First-principles data

La2Pd4GeSb3 [P-4m2] was studied in r²SCAN, where its D_calc equals 8.59 g/cm3.
Ba2SrCa7 [Cmmm] was studied in r²SCAN, where its D_calc equals 2.15 g/cm3.
Y2TiNi4Ge3 [P-4m2] was studied in r²SCAN, where its D_calc equals 7.05 g/cm3.
Within r2SCAN+U, CeMoBO6 [P21/c] is found to have a D_calc of 4.98 g/cm3.
Ti4Ni3Pd [R-3m] was studied in r²SCAN (remark: elastically unstable), where its D_calc equals 7.03 g/cm3.
Within r²SCAN, Sr2MgAu3As4 [P-4m2] is found to have a D_calc of 8.09 g/cm3.
Within r2SCAN+U, Ag4Ni2F9 [C2/c] (remark: elastically unstable) is found to have a D_calc of 5.68 g/cm3.
Within r²SCAN, CsAgSiF6 [P312] is found to have a D_calc of 3.71 g/cm3.
Within r²SCAN, Y2Zr2S7 [Imm2] (remark: elastically unstable) is found to have a D_calc of 4.44 g/cm3.
Within r2SCAN+rVV10, Sr8Ga2O [C2/m] is found to have a D_calc of 3.32 g/cm3.
Within r²SCAN, NiAu4Sn10 [R-3m] (remark: elastically unstable) is found to have a D_calc of 9.30 g/cm3.
Within r²SCAN, YbRu2 [P63/mmc] is found to have a D_calc of 12 g/cm3.
CrCo5 [Amm2] was studied in r²SCAN, where its D_calc equals 8.84 g/cm3.
Within r²SCAN, Mg5In2Sn4 [P2/m] is found to have a D_calc of 4.98 g/cm3.
CoPt2Se6 [C2/m] was studied in r2SCAN+rVV10 (remark: elastically unstable), where its D_calc equals 8.13 g/cm3.
Mg5Zn6Al [Immm] was studied in r²SCAN (remark: elastically unstable), where its D_calc equals 4.40 g/cm3.
In experiments on CoBr2·2H2O (C2/m), the density is 3.388 g/cm³ (single crystal, 298 K, X-ray density, X-ray Weissenberg). CoBr2·2H2O [C2/m] was studied in r2SCAN+U+rVV10, where its D_calc equals 3.48 g/cm3.
Cs9InO4 [I4/mcm] was studied in r2SCAN+rVV10, where its D_calc equals 2.91 g/cm3.
Within r²SCAN, TlReF6 [C2/m] is found to have a D_calc of 6.32 g/cm3.
CoNiPd4 [Cmmm] was studied in r²SCAN, where its D_calc equals 10.9 g/cm3.
Sr11Sb10 [I4/mmm] was studied in r2SCAN+rVV10, where its D_calc equals 5.08 g/cm3.
Within r²SCAN, HfOsP [P-62m] is found to have a D_calc of 14.7 g/cm3.
When MoO3 (Pnma) is measured, the density is 4.7 g/cm³ (given as relative density). MoO3 [Cmcm] was studied in r2SCAN+rVV10, where its D_calc equals 4.87 g/cm3.
In the lab, Sn2P2S6 (monoclinic, second modification) shows a density of 3.6 g/cm³. Within r2SCAN+rVV10, Sn2P2S6 [R-3] (remark: elastically unstable) is found to have a D_calc of 3.39 g/cm3.
TaVPd6 [P4/mmm] was studied in r²SCAN, where its D_calc equals 12 g/cm3.
MnSb2O6Te [C2/c] was studied in r2SCAN+U, where its D_calc equals 5.80 g/cm3.
La4NiAg3 [P4/mmm] was studied in r²SCAN, where its D_calc equals 7.44 g/cm3.
Within r²SCAN, La2Pt4In3Si [P-4m2] is found to have a D_calc of 10.9 g/cm3.
CuMnP2Se6 [C2] was studied in r2SCAN+rVV10, where its D_calc equals 4.80 g/cm3.
Hf2N [P42/mnm] was studied in r²SCAN (remark: elastically unstable), where its D_calc equals 13.4 g/cm3.
K3AlTe3 [P21/c] was studied in r2SCAN+rVV10, where its D_calc equals 3.39 g/cm3.
Within r²SCAN, Ag2(PF6)F2 [P-3m1] is found to have a D_calc of 4.32 g/cm3.